With r2SCAN+rVV10, we obtain for (cyclopentadienyl)indium adsorbed on a full inhibitor layer of (dimethylamino)trimethylsilane (bound by SiMe3(NMe2) + H* → SiC3H9* + C2H7N; 2.8 per nm²) on amorphous SiO2 with 4.1 OH per nm² (1.45 nm² cell) (remark: not checked against measurements; one patch of a glass that a learned potential made; the slab has a lower form) an adsorption energy for molecular (undissociated) adsorption, negative if favorable of -0.44 eV.